{"formula": "adsorbate-free Ru(0001)", "case": "surface Ru atom (bonded to 9 Ru, and to C of the adsorbate; level with the adsorbate-free surface's top heavy atom; one of 3 alike) beside the adsorbed product of the step Ru(dmbd)(CO)3 → Ru(dmbd)(CO)2* + CO* (dmbd = 2,3-dimethylbutadiene), adsorption density 0.99 nm⁻²", "xc": "r2SCAN+rVV10", "remark": "the product may have lower forms", "length of the shortest ruthenium–ruthenium bond [Å]": 2.57, "longest Ru–Ru bond [Å]": 2.82, "d(Ru–C_ads) [Å]": 2.17}